Simulation summary

Q: What does DFT-PBEsol give for a (10-11)-oriented film of Ta7Cr6 (thickness of about 8 Å, with substitution of the outermost Cr by Fe)?
A: The WF is 4.26 eV.

Q: What does r2SCAN+D3(BJ)-ATM give for a (0 1 0) slab of V3Mo2Ru (#65) (slab thickness = 12.8 Å)?
A: The WF is 4.52 eV.

Q: What does DFT-PBEsol give for a (1 1 0) slab of Au8Ag3Ga2 (#65) (slab thickness = 13.9 Å)?
A: The WF is 4.74 eV.

Q: What does DFT (LDA) give for a (1 1 0) slab of V2FeGa (#40) (slab thickness = 9.3 Å)?
A: The WF is 4.61 eV.

Task: estimate the DFT-r2SCAN result for a (0001)-oriented film of Ti4In3 (~12 Å thick ({0001} of the parent hexagonal lattice), outermost In replaced by Zn).
Answer: WF 4.08 eV

Q: What does r2SCAN+SOC give for the (110) surface of Zr3AlN (Cmcm) (12.8 Å film)?
A: The WF is 3.29 eV.

Q: What does DFT-r2SCAN give for a (11-20) slab of Ta4SnC2P (#187) (slab thickness = 4.9 Å)?
A: The WF is 3.87 eV.

Task: estimate the HISS result for a (1 0 0) slab of ZrMoSi (#62) (slab thickness = 10.4 Å).
Answer: WF 2.87 eV

Task: estimate the DFT-PBEsol result for a (010) film of FeCoSi (about 7 Å thick, with Zr for the outermost Co).
Answer: WF 3.20 eV

Q: What does SOGGA give for a (1 0 1) slab of Ti6CBi2 (#139) (slab thickness = 4.8 Å)?
A: The WF is 3.98 eV.

Q: What does r2SCAN+SOC give for a (1 0 0) slab of Pd4AuSn (#12) (slab thickness = 4.2 Å)?
A: The WF is 4.53 eV.

Q: What does TM give for a (001)-oriented film of HfTaSi (film thickness ~7 Å, plane indexed on the ordered lattice, Zr replacing the outermost Hf atoms)?
A: The WF is 3.10 eV.

Task: estimate the DFT-PBEsol result for a (101)-oriented film of La3Ti2N6 (film thickness ~8 Å, plane indexed on the ordered lattice, Zr replacing the outermost Ti atoms).
Answer: WF 3.89 eV

Task: estimate the r2SCAN+D3(BJ)-ATM result for a (0 1 0) slab of In4AsSb3 (#12) (slab thickness = 8.3 Å).
Answer: WF 4.73 eV

Q: What does AM05 give for a (1 0 0) slab of TiPt5 (#65) (slab thickness = 9.7 Å)?
A: The WF is 4.97 eV.

Q: What does DFT-PBEsol give for a (100)-oriented film of Rh3Sn4 (thickness of about 12 Å, with substitution of the outermost Rh by Ni)?
A: The WF is 4.21 eV.